Computed values

We ran PBEsol on a neutral Zn-site vacancy (site 1 of 3) in Cd3HgZn3S7 (R3m) (42-atom cell) (remark: doubtful) and found that its total magnetic moment per cell is 0.149 Bohr magnetons and its max. atomic spin moment m_s is 0.022 Bohr magnetons.

We ran r2SCAN on a Ge-on-S substitution (site 1 of 3) in 6H-zinc(II) sulfide (P63mc) (1 in 24) (remark: doubtful: the moment doesn't fit the electron count, so bands are partly filled on this k-mesh) and found that its total magnetic moment per cell is 0.875 Bohr magnetons and its max. atomic spin moment m_s is 0.218 Bohr magnetons.

We ran HSE06+SOC on Ir substituting for Al in zinc-blende AlP (F-43m) (1 in 27) (remark: doubtful) and found that its total magnetic moment per cell is 1.982 Bohr magnetons and its max. atomic spin moment m_s is 0.753 Bohr magnetons.

When a Mn-on-Co substitution in Sr2CoTeO6 (P21/c) (1 in 4) is calculated with PBEsol (remark: doubtful: the moment doesn't fit the electron count, so bands are partly filled on this k-mesh), the total magnetic moment per cell is 13.78 Bohr magnetons and the max. atomic spin moment m_s is 3.943 Bohr magnetons.

When a neutral Fe-site vacancy (site 2 of 2) in KFeSSe (P2) (48-atom cell) is calculated with r²SCAN+rVV10, the total magnetic moment per cell is 4 Bohr magnetons and the max. atomic spin moment m_s is 3.380 Bohr magnetons.

When a Mg-on-Co substitution in Ca3ScCoO6 (R-3c) (1 in 4) is calculated with BLYP, the total magnetic moment per cell is 1 Bohr magnetons and the max. atomic spin moment m_s is 0.336 Bohr magnetons.

When a N-on-S substitution in Ba3SSe2 (P-3m1) (1 in 4) is calculated with LDA, the total magnetic moment per cell is 1 Bohr magnetons and the max. atomic spin moment m_s is 0.809 Bohr magnetons.

When an Ir-on-Ta substitution in M-type yttrium orthotantalate (1 in 4) is calculated with r2SCAN, the total magnetic moment per cell is 2 Bohr magnetons and the max. atomic spin moment m_s is 0.906 Bohr magnetons.

When Sn substituting for Li (site 1 of 3) in Li7TaO6 (R3) (1 in 14) is calculated with optB88-vdW, the total magnetic moment per cell is 1 Bohr magnetons and the max. atomic spin moment m_s is 0.296 Bohr magnetons.

We ran HSE06 on a neutral N-site vacancy in U2N2S (P-3m1) (30-atom cell) and found that its total magnetic moment per cell is 27 Bohr magnetons and its max. atomic spin moment m_s is 1.704 Bohr magnetons.

When a neutral As vacancy (site 3 of 3) in Al7P3As3Sb (Imm2) (28-atom cell) is calculated with optB88-vdW (remark: doubtful), the total magnetic moment per cell is 0.488 Bohr magnetons and the max. atomic spin moment m_s is 0.034 Bohr magnetons.

We ran r2SCAN on a neutral In vacancy in CaInO2Cl (C2/m) (30-atom cell) and found that its total magnetic moment per cell is 3 Bohr magnetons and its max. atomic spin moment m_s is 0.831 Bohr magnetons.

When Co substituting for Li in LiSc2NbO6 (R3) (1 in 4) is calculated with r2SCAN, the total magnetic moment per cell is 2 Bohr magnetons and the max. atomic spin moment m_s is 2.025 Bohr magnetons.

We ran LDA on a neutral Al vacancy (site 3 of 4) in GaAlP2 (P3m1) (48-atom cell) (remark: doubtful: the moment doesn't fit the electron count, so bands are partly filled on this k-mesh) and found that its total magnetic moment per cell is 1.205 Bohr magnetons and its max. atomic spin moment m_s is 0.455 Bohr magnetons.

When a neutral O-site vacancy (site 1 of 2) in BaSr2Ti3O9 (P-3m1) (30-atom cell) is calculated with PBEsol (remark: doubtful: the moment doesn't fit the electron count, so bands are partly filled on this k-mesh), the total magnetic moment per cell is 0.779 Bohr magnetons and the max. atomic spin moment m_s is 0.118 Bohr magnetons.

When a Na-on-Sr substitution in cubic perovskite strontium ferrate(IV) (1 in 7) is calculated with HSE06, the total magnetic moment per cell is 27 Bohr magnetons and the max. atomic spin moment m_s is 3.525 Bohr magnetons.

When Nb substituting for W (site 2 of 3) in W3MoSe3Te5 (Cm) (1 in 6) is calculated with HSE06 (remark: doubtful), the total magnetic moment per cell is 0.000 Bohr magnetons and the max. atomic spin moment m_s is 0.000 Bohr magnetons.

When a Sn-on-Bi substitution (next to 2 S and 4 Te) in a sheet of Bi2Sb4S4Te5 (1 in 4) is calculated with HISS (remark: doubtful), the total magnetic moment per cell is 1 Bohr magnetons.

We ran HISS on an As-on-Te substitution (site 4 of 4) in TaV3Te8 (P-6m2) (1 in 24) (remark: doubtful: the cells may be in different spin or electronic states, so their differences needn't come from the stated change) and found that its total magnetic moment per cell is 13.61 Bohr magnetons and its max. atomic spin moment m_s is 1.995 Bohr magnetons.

When an As-on-O substitution in α-silver aluminum oxide (1 in 14) is calculated with r2SCAN, the total magnetic moment per cell is 1 Bohr magnetons and the max. atomic spin moment m_s is 0.340 Bohr magnetons.

We ran PBEsol on In substituting for Ta in double perovskite Sr2AlTaO6 (Fm-3m) (1 in 4) (remark: doubtful: the moment doesn't fit the electron count, so bands are partly filled on this k-mesh) and found that its total magnetic moment per cell is 1.231 Bohr magnetons and its max. atomic spin moment m_s is 0.077 Bohr magnetons.

When a Sn-on-Ta substitution in tantalum(V) oxide (Cmmm) (25% Sn) is calculated with LAK, the total magnetic moment per cell is 1 Bohr magnetons and the max. atomic spin moment m_s is 0.149 Bohr magnetons.

When a W-on-Y substitution (site 2 of 2) in bixbyite yttrium(III) oxide (1 in 16) is calculated with PBEsol, the total magnetic moment per cell is 3 Bohr magnetons.

When a neutral Ti-on-vanadium antisite defect in TiVO3 (R32) (40-atom cell) is calculated with LDA, the total magnetic moment per cell is 1 Bohr magnetons and the max. atomic spin moment m_s is 1.990 Bohr magnetons.